[SevenNet-0 (machine-learned potential)] BaMgAl3 (I-4m2): ΔE_f = -0.20 eV atom⁻¹